Calculated properties

Compound; System; Functional; Remark; Result
amorphous InGaZnO4; "O atom (bonded to 1 Ga and 2 Zn; 3.46 Å from the defect) at an O vacancy holding one H (charge +1; as H on metal; the missing O was bonded to 1 In, 1 Ga and 1 Zn; nearest metals Zn at 1.9 Å, Ga at 2.0 Å, In at 2.2 Å, Ga at 2.6 Å and Ga at 2.9 Å)"; r2SCAN; "such values missed their lab check; a learned potential made the glass; the sign means little, as η is near 1"; "quadrupole coupling C_Q of ¹⁷O 3.49 MHz; field-gradient asymmetry η 0.98"
amorphous In-Ga-Zn oxide (In:Ga:Zn = 1:1:2); "O atom (bonded to 2 In and 2 Zn; 2.50 Å from the defect) at interstitial H (charge -1; as H on metal; nearest metals Zn at 1.7 Å, In at 2.1 Å, Zn at 2.3 Å, Ga at 2.6 Å and In at 3.2 Å)"; HSE06 on r2SCAN geometries; "such values missed their lab check; a learned potential made the glass; usually not the lowest form at this charge"; quadrupole coupling C_Q of ¹⁷O -2.22 MHz
amorphous indium gallium zinc oxide with an atomic ratio of In:Ga:Zn = 4:1:1; O atom (bonded to 3 In and 1 Ga at 1.87 to 2.41 Å), melt-quench model no. 3, without defects; r2SCAN; "such values missed their lab check; a learned potential made the glass"; "quadrupole coupling C_Q of ¹⁷O 3.50 MHz; field-gradient asymmetry η 0.45"
amorphous indium gallium zinc oxide with an atomic ratio of In:Ga:Zn = 1:1:4; "O atom (bonded to 1 In and 3 Zn; 2.76 Å from the defect) at interstitial H (charge -1; as H on metal; nearest metals Zn at 1.6 Å, Zn at 1.8 Å, In at 2.9 Å, Zn at 3.0 Å and In at 3.3 Å)"; r2SCAN; "such values missed their lab check; a learned potential made the glass; usually not the lowest form at this charge"; "quadrupole coupling C_Q of ¹⁷O -2.30 MHz; field-gradient asymmetry η 0.38"
non-crystalline In-Zn oxide of metal composition In:Zn = 2:1; O atom (bonded to 2 In and 2 Zn at 2.01 to 2.19 Å), melt-quench model no. 1, without defects; HSE06 on r2SCAN geometries; "such values missed their lab check; a learned potential made the glass"; quadrupole coupling C_Q of ¹⁷O 4.36 MHz
amorphous indium gallium zinc oxide with an atomic ratio of In:Ga:Zn = 1:3:6; "O atom (bonded to 1 In, 1 Ga and 2 Zn; 2.94 Å from the defect) at an O vacancy holding one H (charge -1; as H on metal; the missing O was bonded to 1 In, 2 Ga and 1 Zn; nearest metals Ga at 1.7 Å, Ga at 1.7 Å, Zn at 1.9 Å, In at 2.6 Å and Ga at 3.2 Å)"; r2SCAN; "such values missed their lab check; a learned potential made the glass; metals trap two of the electrons, and in HSE06 such forms are almost never as stable as charge +1; the sign means little, as η is near 1"; "quadrupole coupling C_Q of ¹⁷O 1.22 MHz; field-gradient asymmetry η 0.93"
amorphous Ga-Zn oxide (Ga:Zn = 1:2); O atom (bonded to 1 Ga and 3 Zn at 1.82 to 2.40 Å), defect-free, quenched sample 1; HSE06 on r2SCAN geometries; "such values missed their lab check; a learned potential made the glass"; quadrupole coupling C_Q of ¹⁷O 3.57 MHz
a-In2O3; O atom (bonded to 4 In at 2.06 to 2.37 Å), melt-quench model no. 3, without defects; HSE06 on r2SCAN geometries; "such values missed their lab check; a learned potential made the glass; the sign means little, as η is near 1"; quadrupole coupling C_Q of ¹⁷O 3.34 MHz
amorphous In-Ga oxide (In:Ga = 1:5); "O atom (bonded to 3 Ga; 3.86 Å from the defect) at an O vacancy holding one H (charge +1; as H on metal; the missing O was bonded to 3 Ga; nearest metals Ga at 1.8 Å, Ga at 2.2 Å, Ga at 2.3 Å, Ga at 2.8 Å and Ga at 3.4 Å)"; r2SCAN; "such values missed their lab check; a learned potential made the glass"; "quadrupole coupling C_Q of ¹⁷O 3.58 MHz; field-gradient asymmetry η 0.54"
amorphous In-Ga-Zn oxide (In:Ga:Zn = 10:1:1); "O atom (bonded to 4 In; 2.58 Å from the defect) at interstitial H (charge -1; as a hydroxyl; nearest metals Zn at 2.5 Å, In at 2.6 Å, In at 2.6 Å, In at 3.0 Å and In at 3.3 Å)"; HSE06 on r2SCAN geometries; "such values missed their lab check; a learned potential made the glass; it may ionize in a larger cell; metals trap two of the electrons, and in HSE06 such forms are almost never as stable as charge +1"; quadrupole coupling C_Q of ¹⁷O 1.66 MHz
non-crystalline In-Ga oxide of metal composition In:Ga = 1:1; "O atom (bonded to 2 In and 2 Ga; 2.88 Å from the defect) at an O vacancy (charge 0; the missing O was bonded to 3 In; nearest metals In at 1.7 Å, In at 1.9 Å, In at 2.6 Å, Ga at 3.4 Å and Ga at 3.5 Å)"; LAK on r2SCAN geometries; "such values missed their lab check; a learned potential made the glass"; quadrupole coupling C_Q of ¹⁷O 3.02 MHz
amorphous indium gallium zinc oxide with an atomic ratio of In:Ga:Zn = 4:2:3; "O atom (bonded to 2 In and 1 Zn; 3.95 Å from the defect) at an O vacancy holding one H (charge +1; as H on metal; the missing O was bonded to 1 In, 1 Ga and 2 Zn; nearest metals Ga at 1.7 Å, Zn at 2.1 Å, In at 2.5 Å, Zn at 2.8 Å and Zn at 3.5 Å)"; LAK on r2SCAN geometries; "such values missed their lab check; a learned potential made the glass"; quadrupole coupling C_Q of ¹⁷O 4.91 MHz
amorphous indium gallium zinc oxide with an atomic ratio of In:Ga:Zn = 1:2:1; "O atom (bonded to 2 Ga and 1 Zn; 3.27 Å from the defect) at interstitial H (charge -1; as H on metal; nearest metals Zn at 1.6 Å, In at 2.2 Å, Ga at 2.2 Å, Ga at 3.3 Å and Zn at 3.6 Å)"; r2SCAN; "such values missed their lab check; a learned potential made the glass; usually not the lowest form at this charge; includes a lasting rearrangement of the glass"; "quadrupole coupling C_Q of ¹⁷O 4.00 MHz; field-gradient asymmetry η 0.20"
amorphous In-Ga-Zn oxide (In:Ga:Zn = 2:3:1); "O atom (bonded to 3 Ga; 3.93 Å from the defect) at interstitial H (charge -1; as a hydroxyl; nearest metals Zn at 2.5 Å, Ga at 2.5 Å, Ga at 2.6 Å, Ga at 2.8 Å and Ga at 3.2 Å)"; LAK on r2SCAN geometries; "such values missed their lab check; a learned potential made the glass; metals trap two of the electrons, and in HSE06 such forms are almost never as stable as charge +1"; quadrupole coupling C_Q of ¹⁷O 5.98 MHz
non-crystalline In-Zn oxide of metal composition In:Zn = 1:1; "O atom (bonded to 1 In and 3 Zn; 3.22 Å from the defect) at an O vacancy holding two H (charge +2; as one H on metal and a hydroxyl; the missing O was bonded to 4 In; nearest metals In at 1.9 Å, In at 2.2 Å, In at 2.3 Å, In at 2.3 Å and Zn at 3.5 Å)"; r2SCAN; "such values missed their lab check; a learned potential made the glass"; "quadrupole coupling C_Q of ¹⁷O 2.15 MHz; field-gradient asymmetry η 0.81"
non-crystalline In-Ga oxide of metal composition In:Ga = 3:1; "O atom (bonded to 4 In; 2.93 Å from the defect) at an O vacancy holding one H (charge +1; as H on metal; the missing O was bonded to 4 In; nearest metals In at 2.0 Å, In at 2.4 Å, In at 2.5 Å, In at 2.6 Å and In at 3.2 Å)"; HSE06 on r2SCAN geometries; "such values missed their lab check; a learned potential made the glass"; quadrupole coupling C_Q of ¹⁷O 2.73 MHz
non-crystalline In-Zn oxide of metal composition In:Zn = 1:2; "O atom (bonded to 2 In and 1 Zn; to 3 In and 1 Zn without the defect; 2.98 Å from the defect) at an O vacancy (charge 0; the missing O was bonded to 3 In and 1 Zn; nearest metals In at 1.2 Å, Zn at 2.1 Å, In at 2.3 Å, In at 3.1 Å and In at 3.2 Å)"; LAK on r2SCAN geometries; "such values missed their lab check; a learned potential made the glass; the structure isn't a minimum in HSE06"; quadrupole coupling C_Q of ¹⁷O 5.15 MHz
non-crystalline In-Zn oxide of metal composition In:Zn = 1:3; "O atom (bonded to 1 In and 3 Zn; to 4 Zn without the defect; 2.77 Å from the defect) at an O vacancy holding one H (charge +1; as H on metal; the missing O was bonded to 1 In and 3 Zn; nearest metals Zn at 1.7 Å, In at 2.1 Å, Zn at 2.2 Å, Zn at 2.5 Å and Zn at 3.1 Å)"; HSE06 on r2SCAN geometries; "such values missed their lab check; a learned potential made the glass"; quadrupole coupling C_Q of ¹⁷O 4.15 MHz
amorphous In-Ga-Zn oxide (In:Ga:Zn = 2:1:1); "O atom (bonded to 2 In and 1 Zn; 3.72 Å from the defect) at an O vacancy holding one H (charge +1; as H on metal; the missing O was bonded to 1 In, 1 Ga and 1 Zn; nearest metals Ga at 1.7 Å, Zn at 2.1 Å, In at 2.1 Å, In at 3.6 Å and In at 3.8 Å)"; r2SCAN; "such values missed their lab check; a learned potential made the glass"; "quadrupole coupling C_Q of ¹⁷O 4.95 MHz; field-gradient asymmetry η 0.31"
amorphous In-Ga-Zn oxide (In:Ga:Zn = 3:1:2); O atom (bonded to 2 In and 1 Zn at 1.94 to 2.06 Å), defect-free, quenched sample 1; LAK on r2SCAN geometries; "such values missed their lab check; a learned potential made the glass"; quadrupole coupling C_Q of ¹⁷O 4.27 MHz
amorphous In-Ga-Zn oxide (In:Ga:Zn = 1:3:2); O atom (bonded to 1 Ga and 3 Zn at 1.87 to 2.08 Å), defect-free, quenched sample 3; HSE06 on r2SCAN geometries; "such values missed their lab check; a learned potential made the glass"; quadrupole coupling C_Q of ¹⁷O 2.72 MHz
non-crystalline In-Ga oxide of metal composition In:Ga = 2:1; O atom (bonded to 2 In and 1 Ga at 1.83 to 2.11 Å), melt-quench model no. 1, without defects; LAK on r2SCAN geometries; "such values missed their lab check; a learned potential made the glass"; quadrupole coupling C_Q of ¹⁷O 4.98 MHz
amorphous indium gallium zinc oxide with an atomic ratio of In:Ga:Zn = 2:2:1; "O atom (bonded to 2 Ga and 1 Zn; 2.87 Å from the defect) at interstitial H (charge -1; as H on metal; nearest metals Ga at 1.8 Å, Zn at 1.9 Å, In at 2.0 Å, Ga at 3.3 Å and Zn at 3.7 Å)"; r2SCAN; "such values missed their lab check; a learned potential made the glass; usually not the lowest form at this charge"; "quadrupole coupling C_Q of ¹⁷O 5.09 MHz; field-gradient asymmetry η 0.21"
non-crystalline In-Zn oxide of metal composition In:Zn = 1:5; "O atom (bonded to 3 In and 2 Zn; to 2 In and 2 Zn without the defect; 2.45 Å from the defect) at interstitial H (charge -1; as H on metal; nearest metals Zn at 1.7 Å, Zn at 1.9 Å, In at 2.5 Å, Zn at 2.6 Å and Zn at 2.7 Å)"; LAK on r2SCAN geometries; "such values missed their lab check; a learned potential made the glass; usually not the lowest form at this charge; the sign means little, as η is near 1"; quadrupole coupling C_Q of ¹⁷O 2.38 MHz